optPBE-vdW predicts that 3R-TaS₂ has an electronic density of states near the Fermi level (within about 0.4 eV) of 0.653 states/eV per atom.

DFT (r2SCAN) gives cadmium incorporated on the indium sublattice (Cd_In) in tetragonal Cu₂InGaTe₄ (I4̄2m) (1 in every 4 substituted) a lattice parameter a of 6.126 Å, a cell length c of 12.24 Å, a mean distance between the dopant and its 4 nearest neighbours of 2.812 Å and a relative change in mean atomic volume of -0.286 %.

DFT (r2SCAN) gives lead incorporated on the aluminum sublattice (Pb_Al) in tetragonal Y₂Cu₃Zn₄Al (P4̄m2) (1 in every 4 substituted) a lattice parameter a of 4.005 Å, a cell length c of 10.76 Å, a mean distance between the dopant and its 8 nearest neighbours of 2.790 Å and a relative change in mean atomic volume of 1.666 %.

PBEsol+DMFT gives selenium incorporated on the sulfur sublattice (Se_S) in cubic MnNi₃S₄ (P4̄3m) (1 in every 16 substituted) a max. long-lived d moment (PM state) of 0.189 μ_B and a maximum instantaneous local moment of a d shell of 2.036 μ_B.

hybrid DFT (HSE06) predicts that orthorhombic Ag₂CrGaF₈ (Cmmm) has an enthalpy of formation of -2.3 eV/atom.

DFT (PBEsol) predicts that a neutral missing aluminum atom (V_Al) (site 2 of 3) in orthorhombic Ni₆GaAl₅ (Cmmm) (supercell of 36 atoms) has an electronic density of states near the Fermi level (within about 0.4 eV) of 0.503 states/eV per atom.

DFT (r2SCAN) predicts that phosphorus incorporated on the nitrogen sublattice (P_N) (site 2 of 2) in hexagonal Ti₄AlN₃ (P6₃/mmc) (4.17% P-doped) has a calculated highest occupied to lowest unoccupied eigenvalue gap of 0.000 eV.

DFT (r2SCAN) predicts that aluminum incorporated on the tin sublattice (Al_Sn) in rhombohedral PbSnS₂ (R3̄m) (1 in every 7 substituted) has a lattice parameter a of 4.167 Å, a cell length c of 20.20 Å, a mean distance between the dopant and its 6 nearest neighbours of 2.481 Å and a relative change in mean atomic volume of -1.195 %.

hybrid DFT (HSE06) gives monoclinic Rb₂MoO₂S₂(001) (C2/c) (thickness t = 8.4 Å) a calculated min. direct gap of 3.549 eV.

r2SCAN+rVV10 gives neutral antisite zirconium on the chromium sublattice (Zr_Cr) in trigonal ZrCrGe (P31m) (27-atom cell, chemical potentials of the pure elements) a formation enthalpy of -0.1 eV.

hybrid DFT (HSE06) predicts that tantalum incorporated on the molybdenum sublattice (Ta_Mo) in tetragonal Al₂MoO₆ (P4₂/mnm) (1 in every 4 substituted) has a calculated largest gap near EF of 2.218 eV and a calculated highest occupied to lowest unoccupied eigenvalue gap of 0.000 eV.

r2SCAN+rVV10 gives monoclinic Ta₃Mo₈(001) (C2/m) (thickness t = 11.9 Å) a surface energy γ of 3.8 J m⁻².

r2SCAN+SOC gives Al substituting for Sn in D019 Ti3Sn (P63/mmc) (1 in 6) a substitution energy E_sub of 0.1 eV.

AM05 gives manganese incorporated on the titanium sublattice (Mn_Ti) in hexagonal Ti₂Si₃ (P6₃/mmc) (1 in every 16 substituted) an electronic density of states near the Fermi level (within about 0.4 eV) of 0.587 states/eV per atom, a spin polarization ratio near the Fermi energy of -0.04 %, a total spin moment per cell of 2.41 μ_B and a largest on-site spin moment of 2.342 μ_B.

DFT (PBEsol) gives tetragonal ScFe₄Si₂(001) (P4₂/mnm) (thickness t = 7.4 Å) a surface energy γ of 2.8 J m⁻².

r2SCAN+D3(BJ) gives monoclinic BaCa₂La₃Ge₃Sn₃ (C2) an enthalpy of formation of -0.8 eV/atom.

DFT (r2SCAN) gives zinc incorporated on the gold sublattice (Zn_Au) (6-fold site) in hexagonal LaAu₅ (P6/mmm) (6.67% Zn-doped) an electronic density of states near the Fermi level (within about 0.4 eV) of 0.548 states/eV per atom.

DFT (r2SCAN) predicts that a neutral missing silicon atom (V_Si) (next to 2 Ge and 2 Si) in tetragonal Ge₃Si₅ (P4̄m2) (supercell of 32 atoms) has an average outward relaxation of the first-neighbor shell around the defect of -0.077 Å and a maximum displacement of a host atom from its unrelaxed position of 0.158 Å.

HSE06+D3(BJ) predicts that trigonal HfTaS₂Se₂ (P3̄m1) has an electronic density of states near the Fermi level (within about 0.4 eV) of 0.261 states/eV per atom.

DFT (r2SCAN) predicts that full-Heusler VRu₂Ga(110) (thickness t = 4.2 Å) has an electronic density of states near the Fermi level (within about 0.2 eV) of 0.799 states/eV per atom.

PET-MAD-S 1.6 (machine-learned potential) gives Ir substituting for Pt in PtTe (R-3m) (1 in 14) (remark: doubtful: it includes the strain energy of another functional's geometry) a substitution energy E_sub of 0.9 eV.

DFT (r2SCAN) predicts that tetragonal CaRhNiSi₂(100) (I4̄m2) (thickness t = 5.9 Å) has an electronic density of states near the Fermi level (within about 0.2 eV) of 0.492 states/eV per atom.

DFT (r2SCAN) predicts that tetragonal Rh₃CuGa₄ (P4/mmm) has an electronic density of states near the Fermi level (within about 0.4 eV) of 0.333 states/eV per atom.

vdW-DF gives tetragonal Sc₄HfPd₅(101) (P4/mmm) (thickness t = 12.8 Å) (remark: doubtful: it includes the strain energy of another functional's geometry) a surface energy γ of 1.6 J m⁻².